First-principles data

Ag3NbTe4 (P-43m) / r²SCAN+rVV10 / constant-volume specific heat capacity at 298 K 0.208 J/(g K)
tetragonal germanium oxide (I-4m2, tetragonal), 600 K / r²SCAN / phonon frequency at 50% of cumulative κ_lat (grain size 100 nm) 70 1/cm / phonon frequency at 90% of cumulative κ_lat (grain size 100 nm) 187 1/cm
trigonal FeGe2La6S14 (P3, trigonal) / r²SCAN / calculated energy band gap 0.82 eV
ZrGe (Pnma), at 600 K / r²SCAN (remark: metallic, and in good metals electrons carry most of the heat; by r2SCAN, their part is 27 W/(m K) at 300 K; the lattice part leaves out scattering by electrons, so may be too high) / phonon thermal conductivity along the a axis 9.7 W/m·K / b-axis lattice thermal conductivity 11 W/m·K / LTC along the c-axis 6.1 W/m·K
tetragonal Ag2IrMg2 (I4/mmm, tetragonal) / r²SCAN / ħω_ph at 50% of cumulative ρ(77 K) 9.4 meV
orthorhombic ErPPd (Pnma, orthorhombic) / r²SCAN+SOC (remark: The undoped crystal's own electrons and holes change the coefficient by 10 μV/K or more up to 10¹⁹ per cm³ at 300 K, up to 10²⁰ at 600 K and up to 10²⁰ at 900 K, and the second set's often at heavier doping and lower temperature too. Those values, of which some even have their sign reversed, hang on the overlap, and on giving electrons and holes the same relaxation time. r2SCAN can close a real gap. In the DFT code and without spin-orbit coupling, HSE06 gives these bands no gap) / intrinsic carrier concentration ni at room temperature 1.2e+19 cm⁻³ / intrinsic carrier concentration ni at T = 600 K 4.6e+19 cm⁻³ / intrinsic carrier concentration ni at T = 900 K 9.5e+19 cm⁻³
monoclinic Ba3MoO9Ti2 (C2/m, monoclinic) / r²SCAN+U / upper limit of the phonon spectrum 750 1/cm / phonon band center 307 1/cm / θD (from mean phonon frequency) 589 K / largest gap in the vibrational density of states (VDOS) 79 1/cm / zero-point energy 57.1 meV per atom / constant-volume specific heat capacity at 298 K 0.408 J/(g K)
tetragonal BTON (P4/mmm, tetragonal) / r²SCAN (remark: has imaginary modes) / softest phonon mode frequency (negative if unstable) -311 1/cm / upper limit of the phonon spectrum 884 1/cm / maximum ωLO(Γ) 740 1/cm
tetragonal Au2Si2Y (I4/mmm, tetragonal) / r²SCAN / resistivity ρ at 300 K 18.0 μΩ-cm
monoclinic Ag2Cr2RhS6 (C2/m, monoclinic) / r²SCAN / lattice vibrational free energy at 50 K 40 meV per atom / lattice vibrational free energy at 100 K 37 meV per atom / lattice vibrational free energy at 200 K 20 meV per atom / lattice vibrational free energy at 298 K -6 meV per atom / lattice vibrational free energy at 600 K -128 meV per atom / lattice vibrational free energy at 1000 K -348 meV per atom
monoclinic Hg2Te3Zn (Cc, monoclinic) / r²SCAN+rVV10 / distance to the convex hull 5 meV per atom / atomization energy per atom 2.06 eV atom⁻¹ / calculated density 7.28 g/cc / SOC-corrected formation energy -0.290 eV atom⁻¹
K5AuO2I2 (Pbam) / r²SCAN+rVV10 / root-mean-square displacement of K along one axis at 0 K 0.063 Å / root-mean-square displacement of Au along one axis at 0 K 0.036 Å / root-mean-square displacement of O along one axis at 0 K 0.066 Å / root-mean-square displacement of I along one axis at 0 K 0.047 Å